DFT results

Task: estimate the r2SCAN result for Rb6Si2O7 in P21/c.
Answer: shear modulus 20 GPa and Young's modulus E 52 GPa

Q: What does a hydrogen-like model (on r²SCAN's band mass) give for Tl_i in ordered PbZr0.75Ti0.25O3 in I4mm (remark: a hydrogen-like estimate)?
A: The donor ionisation energy (EC − ED) is 0.00 eV.

Measurements on HfN (rock salt, Fm-3m) find a bulk modulus of 306 GPa.
Q: What does r2SCAN give for HfN in P63/mmc?
A: The compression modulus is 274 GPa.

Task: estimate the a hydrogen-like model (on r²SCAN+rVV10's band mass) result for F_i in ordered Mg0.5Hg0.5Se0.5S0.5 in R3m (remark: a hydrogen-like estimate).
Answer: energy of the defect's acceptor level (E_VBM = 0) 0.06 eV and depth of the deepest CTL from the closest band edge 0.06 eV

Task: estimate the HSE06 result for ZnSr2TeO6 in C2/m (remark: or more).
Answer: min[E_CB2(k) − E_CB1(k)] for k near the CBM (HSE06) 3 eV

Task: estimate the r2SCAN result for Ta4CoGe in P4/mcc.
Answer: shear modulus 130 GPa and Young's modulus E 327 GPa

Q: What does r²SCAN+rVV10 give for In3CuP2Te2 in P-4m2?
A: The volume per atom is 27.6 Å^3/atom.

Q: What does r2SCAN give for a (010)-oriented surface of GaInTe3 in Cc?
A: The surface energy is 0.29 J/m2.

Q: What does r2SCAN give for InHf3C in Pm-3m?
A: The E_f is -0.55 eV atom⁻¹.

Q: What does a hydrogen-like model (on r²SCAN's band mass) give for interstitial Be in In3AlO6 in R-3 (remark: a hydrogen-like estimate)?
A: The donor ionisation energy (EC − ED) is 0.03 eV and the depth of the deepest CTL from the closest band edge is 0.12 eV.

Q: What does r2SCAN give for Pd4Ge in P-1?
A: The E_f is -0.34 eV atom⁻¹.

Task: estimate the r2SCAN result for Ti15SiO32 in P1.
Answer: net magnetic moment μ 0.00 μB per atom

Q: What does r²SCAN+U give for a (24-1)-oriented surface of WZn2O4 in C2/c?
A: The surface energy is 0.39 J/m2.

Task: estimate the r²SCAN+rVV10 result for Lu4Ba3O9 in R3.
Answer: E_f -3.55 eV atom⁻¹

Q: What does r2SCAN give for Ta3BiGd12O28 in C2/m?
A: The density is 8.46 g/cc, the energy relative to competing phases is 19 meV/atom and the cohesive energy per atom is 6.93 eV atom⁻¹.

Task: estimate the an optimally tuned hybrid (PBE-based) result for Cd3Se2S in Cc.
Answer: short-range HFX fraction αSR (tuned) 34.0 % and spread Ω of the Wannier function used in the optimal tuning 2.81 Å²